Calculations on an ordered monolayer of the phosphonic acid C10H6F17O3P (R-PO(OH)2 → RPO3H* + ½ H2, R = 1H,1H,2H,2H-perfluorodecyl) on bare Ti(0001) (3.37 molecules per nm², 1 per cell) with optB88-vdW on rev-vdW-DF2 geometries (remark: not checked against measurements; r2SCAN+rVV10's magnetism here may be an artefact; a packing with broken molecules is lower, so the layer may not last; without spin, though the layer may be magnetic) yield a reaction energy per molecule relative to the uncoated surface and gas-phase molecules (negative = favorable) of -5.26 eV. Calculations on an ordered monolayer of the thiol C12H23F3S (R-SH → RS* + H*, R = 12,12,12-trifluorododecyl, H* on a surface anion) on bare rutile TiO2(110) (3.49 molecules per nm², 2 per cell) with optB88-vdW on rev-vdW-DF2 geometries (remark: not checked against measurements; sensitive to the slab's thickness) yield a reaction energy per molecule relative to the uncoated surface and gas-phase molecules (negative = favorable) of -2.19 eV. Calculations on an ordered monolayer of the carboxylic acid C12H25NO2 (R-COOH → RCOO* + ½ H2, R = 11-aminoundecyl) on (100) face of bare copper (areal density 5.26 nm⁻², 2-molecule supercell) with optB88-vdW on rev-vdW-DF2 geometries (remark: not checked against measurements) yield a reaction energy per molecule relative to the uncoated surface and gas-phase molecules (negative = favorable) of -2.44 eV. Calculations on an ordered monolayer of the thiol C11H22S (R-SH → RS* + ½ H2, R = undec-10-enyl) on (0001) face of bare cobalt (areal density 4.76 nm⁻², 1-molecule supercell) with r2SCAN+rVV10 on rev-vdW-DF2 geometries (remark: not checked against measurements) yield a reaction energy per molecule relative to the uncoated surface and gas-phase molecules (negative = favorable) of -2.54 eV and a substrate work function before coating of 5.09 eV. Calculations on an ordered monolayer of the thiol C11H22S (R-SH → RS* + ½ H2, R = undec-10-enyl) on (111) face of bare rhodium (areal density 4.02 nm⁻², 1-molecule supercell) with optB88-vdW on rev-vdW-DF2 geometries (remark: not checked against measurements) yield a reaction energy per molecule relative to the uncoated surface and gas-phase molecules (negative = favorable) of -3.13 eV. Calculations on an ordered monolayer of the thiol C11H22S (R-SH → RS* + ½ H2, R = undec-10-enyl) on (110) face of bare tantalum (areal density 5.21 nm⁻², 2-molecule supercell) with BEEF-vdW on rev-vdW-DF2 geometries (remark: not checked against measurements) yield a reaction energy per molecule relative to the uncoated surface and gas-phase molecules (negative = favorable) of -2.82 eV and a substrate work function before coating of 5.01 eV. Calculations on an ordered monolayer of the carboxylic acid C19H38O2 (R-COOH → RCOO* + H*, R = octadecyl, H* on a surface anion) on bare GaN(10-10) (3.04 molecules per nm², 1 per cell) with optB88-vdW on rev-vdW-DF2 geometries (remark: not checked against measurements) yield a reaction energy per molecule relative to the uncoated surface and gas-phase molecules (negative = favorable) of -5.53 eV. Calculations on an ordered monolayer of the alkene C20H40 (Si-H* + R-CH=CH2 → Si-CH2CH2R*, R = octadecyl) on Si(110), with one H on each top Si atom (3.19 molecules per nm², 2 per cell) with optB88-vdW on rev-vdW-DF2 geometries (remark: not checked against measurements) yield a reaction energy per molecule relative to the uncoated surface and gas-phase molecules (negative = favorable) of -3.44 eV. With r2SCAN+rVV10 on rev-vdW-DF2 geometries, we obtain for an ordered monolayer of the phosphonic acid C4H11O3P (R-PO(OH)2 → RPO3H* + ½ H2, R = butyl) on clean θ-TaN(0001) (Ta-terminated) (areal density 3.36 nm⁻², 1-molecule supercell) (remark: not checked against measurements; the uncoated surface has a lower, rebuilt form; a packing that reacted further is lower, so the layer may not last) a reaction energy per molecule relative to the uncoated surface and gas-phase molecules (negative = favorable) of -3.42 eV. Calculations on an ordered monolayer of the aminosilane C10H12F5NSi (O-H* + R-SiMe2(NMe2) → O-SiMe2R* + HNMe2, R = pentafluorophenyl) on α-Al2O3(0001) (hydroxylated, 15.3 μ-OH/nm²) (areal density 2.04 nm⁻², 2-molecule supercell) with r2SCAN+rVV10 on rev-vdW-DF2 geometries (remark: not checked against measurements) yield a reaction energy per molecule relative to the uncoated surface and gas-phase molecules (negative = favorable) of -0.65 eV. With optB88-vdW on rev-vdW-DF2 geometries, we obtain for an ordered monolayer of the carboxylic acid C13H23F3O2 (R-COOH → RCOO* + ½ H2, R = 12,12,12-trifluorododecyl) on bare Au(111) (3.92 molecules per nm², 2 per cell) (remark: not checked against measurements; without the herringbone reconstruction) a reaction energy per molecule relative to the uncoated surface and gas-phase molecules (negative = favorable) of -1.15 eV. Calculations on an ordered monolayer of the carboxylic acid C19H38O2 (R-COOH → RCOO* + ½ H2, R = octadecyl) on bare WC(0001), ending in W (areal density 4.55 nm⁻², 1-molecule supercell) with r2SCAN+rVV10 on rev-vdW-DF2 geometries (remark: not checked against measurements; a carboxylate has bent over, and binds through its carbon too) yield a reaction energy per molecule relative to the uncoated surface and gas-phase molecules (negative = favorable) of -3.54 eV. With BEEF-vdW on rev-vdW-DF2 geometries, we obtain for an ordered monolayer of the carboxylic acid C13H10O2 (R-COOH → RCOO* + H*, R = biphenyl-4-yl, H* on a surface anion) on clean AlN(10-10) surface (areal density 4.32 nm⁻², 2-molecule supercell) (remark: not checked against measurements) a reaction energy per molecule relative to the uncoated surface and gas-phase molecules (negative = favorable) of -4.35 eV. With optB88-vdW on rev-vdW-DF2 geometries, we obtain for an ordered monolayer of the carboxylic acid C7HF5O2 (R-COOH → RCOO* + ½ H2, R = pentafluorophenyl) on clean RuAl(110) surface (areal density 2.66 nm⁻², 1-molecule supercell) (remark: not checked against measurements; r2SCAN+rVV10's magnetism here may be an artefact) a reaction energy per molecule relative to the uncoated surface and gas-phase molecules (negative = favorable) of -1.83 eV. Calculations on an ordered monolayer of the amine C8H19N (R-NH2 → RNH2*, R = octyl) on (111) face of bare aluminum (areal density 3.63 nm⁻², 1-molecule supercell) with optB88-vdW on rev-vdW-DF2 geometries (remark: not checked against measurements; a thicker slab binds a little more weakly) yield a reaction energy per molecule relative to the uncoated surface and gas-phase molecules (negative = favorable) of -1.58 eV. Calculations on an ordered monolayer of the carboxylic acid C12H22O2 (R-COOH → RCOO* + H*, R = undec-10-enyl, H* on a surface anion) on clean rutile SnO2 (110) surface (areal density 4.66 nm⁻², 2-molecule supercell) with r2SCAN+rVV10 on rev-vdW-DF2 geometries (remark: not checked against measurements; sensitive to the slab's thickness; not every molecule is bonded to the surface; protons moved, so the layer isn't quite the equation's product) yield a reaction energy per molecule relative to the uncoated surface and gas-phase molecules (negative = favorable) of -2.86 eV. With rev-vdW-DF2, we obtain for an ordered monolayer of C6H6O (R-OH → RO* + H*, R = phenyl, H* on a surface anion) on adsorbate-free wurtzite-structure ZnO(10-10) (areal density 3.98 nm⁻², 2-molecule supercell) (remark: not checked against measurements) a reaction energy per molecule relative to the uncoated surface and gas-phase molecules (negative = favorable) of -1.80 eV and an area-normalized reaction energy with respect to the uncoated substrate and the vapor (negative values favorable) of -7.1 eV/nm². With r2SCAN+rVV10 on rev-vdW-DF2 geometries, we obtain for an ordered monolayer of the carboxylic acid C7H5F9O2 (R-COOH → RCOO* + ½ H2, R = 1H,1H,2H,2H-perfluorohexyl) on (111) face of bare platinum (areal density 3 nm⁻², 1-molecule supercell) (remark: not checked against measurements) a reaction energy per molecule relative to the uncoated surface and gas-phase molecules (negative = favorable) of -0.95 eV and a substrate work function before coating of 5.84 eV. With BEEF-vdW on rev-vdW-DF2 geometries, we obtain for an ordered monolayer of the amine C6H7N (R-NH2 → RNH2*, R = phenyl) on clean ZrN(100) surface (areal density 3.82 nm⁻², 2-molecule supercell) (remark: not checked against measurements) a reaction energy per molecule relative to the uncoated surface and gas-phase molecules (negative = favorable) of -0.75 eV and a substrate work function before coating of 2.71 eV. Calculations on an ordered monolayer of the alcohol C4H10O (R-OH → RO* + ½ H2, R = butyl) on bare TiN(100) (3.74 molecules per nm², 1 per cell) with BEEF-vdW on rev-vdW-DF2 geometries (remark: not checked against measurements) yield a reaction energy per molecule relative to the uncoated surface and gas-phase molecules (negative = favorable) of -1.32 eV and a substrate work function before coating of 3.15 eV. With BEEF-vdW on rev-vdW-DF2 geometries, we obtain for an ordered monolayer of the phosphonic acid C6H6F9O3P (R-PO(OH)2 → RPO3H* + ½ H2, R = 1H,1H,2H,2H-perfluorohexyl) on (111) face of bare silver (areal density 2.78 nm⁻², 1-molecule supercell) (remark: not checked against measurements) a reaction energy per molecule relative to the uncoated surface and gas-phase molecules (negative = favorable) of -1.23 eV and a substrate work function before coating of 4.65 eV. With BEEF-vdW on rev-vdW-DF2 geometries, we obtain for an ordered monolayer of the amine C6H7N (R-NH2 → RNH2*, R = phenyl) on bare tetragonal SrTiO3(001), SrO-ended (areal density 3.3 nm⁻², 1-molecule supercell) (remark: not checked against measurements) a reaction energy per molecule relative to the uncoated surface and gas-phase molecules (negative = favorable) of -0.85 eV. With BEEF-vdW on rev-vdW-DF2 geometries, we obtain for an ordered monolayer of the amine C12H27N (R-NH2 → RNH2*, R = dodecyl) on bare RuO2(110) (2.55 molecules per nm², 1 per cell) (remark: not checked against measurements; r2SCAN+rVV10's magnetism here may be an artefact; without spin, though the layer may be magnetic) a reaction energy per molecule relative to the uncoated surface and gas-phase molecules (negative = favorable) of -2.36 eV. Calculations on an ordered monolayer of the phosphonic acid C11H25O4P (R-PO(OH)2 → RPO3H* + ½ H2, R = 11-hydroxyundecyl) on clean NiAl(110) surface (areal density 4.33 nm⁻², 1-molecule supercell) with rev-vdW-DF2 (remark: not checked against measurements) yield a reaction energy per molecule relative to the uncoated surface and gas-phase molecules (negative = favorable) of -3.29 eV, an area-normalized reaction energy with respect to the uncoated substrate and the vapor (negative values favorable) of -14.3 eV/nm² and a substrate work function before coating of 4.95 eV.